Computed values

β-Ga₂O₃ (C2/m), magnesium-for-gallium substitution adjacent to an indium-for-gallium substitution, charge 0, spin 1/2, on the Ga site with 6 O at a mean 2.00 Å and the Ga site with 6 O at a mean 2.00 Å, about C1 symmetry, nucleus: O with 3 Ga at 1.85 to 1.93 Å, 2.75 Å from the atom with the most spin / r²SCAN on HSE06 geometries / e²qQ/h for ¹⁷O: 6.14 MHz / N↑ − N↓ in the atom's Voronoi cell: 0.046 electrons
monoclinic ZrO₂ (P2₁/c), niobium-for-zirconium substitution adjacent to a lanthanum-for-zirconium substitution, charge -1, spin 1/2, about C1 symmetry, nucleus: O with 3 Zr at 2.08 to 2.35 Å, 1 Nb at 2.25 Å and 1 O at 2.39 Å, 2.25 Å from the atom with the most spin / r²SCAN on HSE06 geometries (remark: the sign means little, as η is near 1) / e²qQ/h for ¹⁷O: -1.34 MHz
cubic Y₂O₃ (Ia3̄), bismuth-for-yttrium substitution, charge -3, spin 1/2, on the Y site with 6 O at a mean 2.28 Å, about C1 symmetry, nucleus: O with 3 Y at 2.14 to 2.26 Å, 3.26 Å from the atom with the most spin / r²SCAN on HSE06 geometries (remark: this charge is never the stable one) / e²qQ/h for ¹⁷O: -1.26 MHz / N↑ − N↓ in the atom's Voronoi cell: 0.019 electrons
alpha-quartz SiO₂, interstitial lithium atom adjacent to a germanium-for-silicon substitution, charge 0, spin 1/2, about C1 symmetry, nucleus: O with 1 Si at 1.60 Å and 1 Ge at 1.81 Å, 1.81 Å from the atom with the most spin / r²SCAN on HSE06 geometries (remark: this charge is never the stable one) / e²qQ/h for ¹⁷O: -4.59 MHz / N↑ − N↓ in the atom's Voronoi cell: 0.169 electrons